Computed values

According to GGA-PBE, Ag9InSb2 (space group P-6m2) has a density of states N(E) averaged over approximately E_F ± 0.4 eV of 0.325 states/eV per atom. According to BLYP, Cu3Fe (space group Fm-3m) (on the lattice of Ni3Fe) has a density of states N(E) averaged over approximately E_F ± 0.2 eV of 0.517 states/eV per atom, a mean carrier speed at the Fermi energy of 4.591 10⁵ m/s, a spin polarization around the Fermi energy of -44.28 % and a maximum local spin moment of 2.664 μB. At the r²SCAN level, Mg2Cd2CaZnSe6 (space group Cm, No. 8) shows an E_form of -1.19 eV atom⁻¹. According to SevenNet-0 (machine-learned potential), HfSi3O8 (space group P3, No. 143) has an E_form of -2.95 eV atom⁻¹.